Simulation summary

Compound & Space group & Theory & Calculated least direct gap [eV] & Calculated band gap with spin-orbit coupling [eV] \\
\hline
Rb$_4$MgW$_2$O$_6$F$_6$ & R$\bar{3}$m, no. 166 & HSE06 & 5.52 & 5.42 \\